When ordered CdS$_{0.2}$Se$_{0.8}$ in C2/m, monoclinic is calculated with r²SCAN, the mean atomic volume is 23 A^3/atom. We ran GGA-PBEsol on the (010) surface plane of K$_{2}$Sn$_{3}$Te$_{5}$ in C2/m, monoclinic (9.0 Å film) and found that its surface energy γ is 0.3 J/m2. When intermetallic LaYZn2In2 in P-3m1 is calculated with r2SCAN+rVV10+SOC (remark: doubtful: it includes the strain energy of another functional's geometry), the ΔE$_{f}$ is -0.6 eV per atom. We ran HSE on Sr$_{4}$Pb$_{4}$S$_{4}$Te$_{3}$Se in R3m, rhombohedral and found that its energy relative to the composition-weighted average of SrPbSSe and SrPbSTe in their R3m forms is 8.333 meV per atom. When CsCl-type RhGa is calculated with GAM, the mean density of states in a window of roughly ±0.2 eV centred on E$_{F}$ is 0.388 states/eV per atom and the average Fermi velocity is 4.609 10⁵ m/s. When Pb$_{4}$MgSe$_{5}$ in I4, tetragonal is calculated with r²SCAN, the ΔE$_{f}$ is -0.8 eV per atom. We ran GGA-PBEsol on a molybdenum atom occupying an antimony lattice site in ZrSbSe in C2/m, monoclinic (1 in 10) and found that its mean density of states in a window of roughly ±0.4 eV centred on E$_{F}$ is 0.327 states/eV per atom. We ran r2SCAN+D3(BJ) on a chlorine atom occupying a selenium lattice site (6-fold site) in rhombohedral bismuth(III) selenide (1 in 21) and found that its substitution energy E$_{sub}$ is -0.2 eV. When Bi2Sb2As3P in Cm is calculated with GGA-PBEsol, the ΔE$_{f}$ is 0.0 eV per atom. We ran PET-OMat-S (machine-learned potential) on Mn$_{2}$Rh$_{3}$Ge in Cmmm, orthorhombic (remark: without LO-TO splitting) and found that its highest phonon wavenumber at q = 0 (without LO–TO splitting) is 256 cm-1. We ran GGA-PBEsol on SrMgZn2Ge2 in P-3m1 and found that its mean density of states in a window of roughly ±0.4 eV centred on E$_{F}$ is 0.204 states/eV per atom. When ordered HgSe$_{0.25}$S$_{0.25}$Te$_{0.5}$ in No. 5 is calculated with r²SCAN, the energy relative to the composition-weighted average of Hg$_{2}$SeTe and Hg$_{2}$STe in their I$\bar{4}$2d forms is 0.716 meV per atom.